At the r2SCAN+rVV10 level, benzene adsorbed on amorphous SiO2 with 4.1 Si-CH3 per nm² (0.69 intact molecules per nm²) (remark: one small patch, and a learned potential made the glass) shows a deformation energy of the surface of 0.01 eV, an adsorbate contribution to the deformation energy of 0.00 eV, an interaction term of the adsorption energy, with adsorbate and surface in their deformed geometries of -0.60 eV and a nonlocal dispersion contribution to the adsorption energy of -0.40 eV.
According to r2SCAN+rVV10, Ta(NMe2)5 adsorbed on fluorinated α-Al2O3(0001), with 15.3 bridging F per nm² (0.73 intact molecules per nm²) has a deformation energy of the surface of 0.00 eV, an adsorbate contribution to the deformation energy of 0.02 eV, an interaction term of the adsorption energy, with adsorbate and surface in their deformed geometries of -0.64 eV and a nonlocal dispersion contribution to the adsorption energy of -0.56 eV.
According to r2SCAN+rVV10, InMe3 adsorbed on diamond(100)-(2×1), with one H on each dimer atom (coverage 0.99 per nm², intact) has a deformation energy of the surface of 0.00 eV, an adsorbate contribution to the deformation energy of 0.01 eV, an interaction term of the adsorption energy, with adsorbate and surface in their deformed geometries of -0.52 eV and a nonlocal dispersion contribution to the adsorption energy of -0.36 eV.
According to r2SCAN+rVV10, HNEt2 adsorbed on bare Ir(111) (0.98 intact molecules per nm²) has a deformation energy of the surface of 0.11 eV, an adsorbate contribution to the deformation energy of 0.18 eV, an interaction term of the adsorption energy, with adsorbate and surface in their deformed geometries of -2.06 eV and a nonlocal dispersion contribution to the adsorption energy of -0.57 eV.
At the r2SCAN+rVV10 level, SO2 on clean NiAl(110) (1.08 intact molecules per nm²) shows a deformation energy of the surface of 0.45 eV, an adsorbate contribution to the deformation energy of 1.74 eV, an interaction term of the adsorption energy, with adsorbate and surface in their deformed geometries of -4.64 eV, a nonlocal dispersion contribution to the adsorption energy of -0.28 eV, a change in zero-point energy upon adsorption of 0.03 eV and a highest-frequency harmonic mode of the adsorbate of 823 cm^-1.
According to r2SCAN+rVV10, Zr(NMe2)4 adsorbed on hydroxylated hexagonal La2O3(0001), with 10.0 OH per nm² (0.83 intact molecules per nm²) (remark: one of several forms of this termination; the surface is metastable, as it has a lower form) has a deformation energy of the surface of 1.08 eV, an adsorbate contribution to the deformation energy of 2.46 eV, an interaction term of the adsorption energy, with adsorbate and surface in their deformed geometries of -5.67 eV and a nonlocal dispersion contribution to the adsorption energy of -0.92 eV.
At the r2SCAN+rVV10 level, TiCl4 adsorbed on Ge(100)-(2×1), with one H on each dimer atom (coverage 0.78 per nm², intact) shows a deformation energy of the surface of 0.02 eV, an adsorbate contribution to the deformation energy of 0.02 eV, an interaction term of the adsorption energy, with adsorbate and surface in their deformed geometries of -0.47 eV, a nonlocal dispersion contribution to the adsorption energy of -0.36 eV, a change in zero-point energy upon adsorption of 0.01 eV and a highest-frequency harmonic mode of the adsorbate of 490 cm^-1.
According to r2SCAN+rVV10, CoCp(CO)2 adsorbed on TiN(111), with a full layer of NH in the places of the next N (coverage 1.08 per nm², intact) (remark: an idealized termination) has a deformation energy of the surface of 0.04 eV, an adsorbate contribution to the deformation energy of 0.00 eV, an interaction term of the adsorption energy, with adsorbate and surface in their deformed geometries of -0.66 eV and a nonlocal dispersion contribution to the adsorption energy of -0.45 eV.
At the r2SCAN+rVV10 level, AlMe2Cl adsorbed on GaN(0001), with NH2 on three in four of the top Ga atoms and NH3 on the rest (0.95 intact molecules per nm²) (remark: the slab has an unscreened polarization field) shows a deformation energy of the surface of 0.54 eV, an adsorbate contribution to the deformation energy of 0.68 eV, an interaction term of the adsorption energy, with adsorbate and surface in their deformed geometries of -2.62 eV and a nonlocal dispersion contribution to the adsorption energy of -0.36 eV.
At the r2SCAN+rVV10 level, C2H6 on clean Pt(111) (0.94 intact molecules per nm²) shows a deformation energy of the surface of 0.00 eV, an adsorbate contribution to the deformation energy of 0.01 eV, an interaction term of the adsorption energy, with adsorbate and surface in their deformed geometries of -0.39 eV and a nonlocal dispersion contribution to the adsorption energy of -0.24 eV.
At the r2SCAN+rVV10 level, H2O adsorbed on Si(111), with one F on each top Si atom (coverage 0.87 per nm², intact) (remark: an idealized termination) shows a deformation energy of the surface of 0.20 eV, an adsorbate contribution to the deformation energy of 0.01 eV, an interaction term of the adsorption energy, with adsorbate and surface in their deformed geometries of -0.50 eV, a nonlocal dispersion contribution to the adsorption energy of -0.12 eV, a change in zero-point energy upon adsorption of 0.07 eV and a highest-frequency harmonic mode of the adsorbate of 3884 cm^-1.
According to r2SCAN+rVV10, C2H4 adsorbed on bare amorphous InGaZnO4 (coverage 0.86 per nm², intact) (remark: one small patch, and a learned potential made the glass; a bond of the surface opens) has a deformation energy of the surface of 3.25 eV, an adsorbate contribution to the deformation energy of 3.69 eV, an interaction term of the adsorption energy, with adsorbate and surface in their deformed geometries of -8.30 eV, a nonlocal dispersion contribution to the adsorption energy of -0.16 eV, a change in zero-point energy upon adsorption of 0.13 eV and a highest-frequency harmonic mode of the adsorbate of 3082 cm^-1.
At the r2SCAN+rVV10 level, HCOOH adsorbed on Ru(0001)-(2×2)-O with 0.25 ML O in hcp hollows (0.99 intact molecules per nm²) shows a deformation energy of the surface of 0.06 eV, an adsorbate contribution to the deformation energy of 0.17 eV, an interaction term of the adsorption energy, with adsorbate and surface in their deformed geometries of -1.52 eV, a nonlocal dispersion contribution to the adsorption energy of -0.27 eV, a change in zero-point energy upon adsorption of 0.03 eV and a highest-frequency harmonic mode of the adsorbate of 3081 cm^-1.
According to r2SCAN+rVV10, SiH3(NiPr2) adsorbed on amorphous Si3N4 with 4.3 NH2 and 4.3 NH per nm² (0.86 intact molecules per nm²) (remark: one small patch, and a learned potential made the glass; the surface is metastable, as it has a lower form) has a deformation energy of the surface of 0.02 eV, an adsorbate contribution to the deformation energy of 0.02 eV, an interaction term of the adsorption energy, with adsorbate and surface in their deformed geometries of -0.71 eV and a nonlocal dispersion contribution to the adsorption energy of -0.47 eV.
At the r2SCAN+rVV10 level, pyridine adsorbed on bare CoSi2(111), ending in a Si-Co-Si trilayer (coverage 0.91 per nm², intact) shows a deformation energy of the surface of 0.06 eV, an adsorbate contribution to the deformation energy of 0.05 eV, an interaction term of the adsorption energy, with adsorbate and surface in their deformed geometries of -1.54 eV and a nonlocal dispersion contribution to the adsorption energy of -0.34 eV.
According to r2SCAN+rVV10, GeH4 adsorption complex on hydroxylated m-HfO2(-111) (2.3 terminal OH/nm², 2.3 bridging OH/nm², 2.3 H2O/nm²) (0.76 intact molecules per nm²) has a deformation energy of the surface of 0.03 eV, an adsorbate contribution to the deformation energy of 0.02 eV, an interaction term of the adsorption energy, with adsorbate and surface in their deformed geometries of -0.43 eV, a nonlocal dispersion contribution to the adsorption energy of -0.22 eV, a change in zero-point energy upon adsorption of 0.04 eV and a highest-frequency harmonic mode of the adsorbate of 2214 cm^-1.
At the r2SCAN+rVV10 level, NH3 on clean GaAs(110) (0.74 intact molecules per nm²) shows a deformation energy of the surface of 0.17 eV, an adsorbate contribution to the deformation energy of 0.01 eV, an interaction term of the adsorption energy, with adsorbate and surface in their deformed geometries of -1.53 eV, a nonlocal dispersion contribution to the adsorption energy of -0.13 eV, a change in zero-point energy upon adsorption of 0.12 eV and a highest-frequency harmonic mode of the adsorbate of 3536 cm^-1.
According to r2SCAN+rVV10, adsorption structure of SiH2 on bare, non-hydroxylated m-ZrO2(-111) (0.75 intact molecules per nm²) (remark: a bond of the surface opens) has a deformation energy of the surface of 5.45 eV, an adsorbate contribution to the deformation energy of 0.14 eV, an interaction term of the adsorption energy, with adsorbate and surface in their deformed geometries of -7.85 eV, a nonlocal dispersion contribution to the adsorption energy of -0.21 eV, a change in zero-point energy upon adsorption of 0.24 eV and a highest-frequency harmonic mode of the adsorbate of 2245 cm^-1.
According to r2SCAN+rVV10, SiH2(NEt2)2 adsorbed on hydroxylated anatase TiO2(001), with 4.7 terminal OH per nm² (0.39 intact molecules per nm²) (remark: the real surface's reconstruction is left out; at best metastable, as a reacted form is lower in r2SCAN+rVV10) has a deformation energy of the surface of 0.02 eV, an adsorbate contribution to the deformation energy of 0.02 eV, an interaction term of the adsorption energy, with adsorbate and surface in their deformed geometries of -0.88 eV and a nonlocal dispersion contribution to the adsorption energy of -0.55 eV.
According to r2SCAN+rVV10, atomic nitrogen on an unsupported WS2 monolayer (coverage of 0.72 nm⁻²) (remark: at best metastable, as a reacted form is lower in r2SCAN+rVV10) has a deformation energy of the surface of 1.12 eV, an interaction term of the adsorption energy, with adsorbate and surface in their deformed geometries of -2.11 eV, a nonlocal dispersion contribution to the adsorption energy of -0.16 eV, a change in zero-point energy upon adsorption of 0.13 eV and a highest-frequency harmonic mode of the adsorbate of 837 cm^-1.
According to r2SCAN+rVV10, acetic acid adsorbed on 4H-SiC(0001), with one H on each top Si atom (1.02 intact molecules per nm²) has a deformation energy of the surface of 0.00 eV, an adsorbate contribution to the deformation energy of 0.00 eV, an interaction term of the adsorption energy, with adsorbate and surface in their deformed geometries of -0.23 eV and a nonlocal dispersion contribution to the adsorption energy of -0.17 eV.
At the r2SCAN+rVV10 level, Cr(CO)6 on (2×1) Si0.5Ge0.5(100) with the dimer dangling bonds saturated by hydrogen, one H per dimer atom (0.82 intact molecules per nm²) (remark: one random arrangement of the alloy) shows a deformation energy of the surface of 0.00 eV, an adsorbate contribution to the deformation energy of 0.00 eV, an interaction term of the adsorption energy, with adsorbate and surface in their deformed geometries of -0.41 eV and a nonlocal dispersion contribution to the adsorption energy of -0.34 eV.
According to r2SCAN+rVV10, O3 on F-terminated wurtzite ZnO(10-10), 11.9 F per nm² (0.75 intact molecules per nm²) (remark: the surface is metastable, as it has a lower form) has a deformation energy of the surface of 0.19 eV, an adsorbate contribution to the deformation energy of 0.01 eV, an interaction term of the adsorption energy, with adsorbate and surface in their deformed geometries of -0.82 eV, a nonlocal dispersion contribution to the adsorption energy of -0.23 eV, a change in zero-point energy upon adsorption of 0.05 eV and a highest-frequency harmonic mode of the adsorbate of 1176 cm^-1.
At the r2SCAN+rVV10 level, InMe3 adsorbed on bare θ-TaN(0001), ending in Ta (coverage 1.12 per nm², intact) (remark: the surface is metastable, as it has a lower form; at best metastable, as a reacted form is lower in r2SCAN+rVV10) shows a deformation energy of the surface of 0.09 eV, an adsorbate contribution to the deformation energy of 0.17 eV, an interaction term of the adsorption energy, with adsorbate and surface in their deformed geometries of -0.85 eV and a nonlocal dispersion contribution to the adsorption energy of -0.43 eV.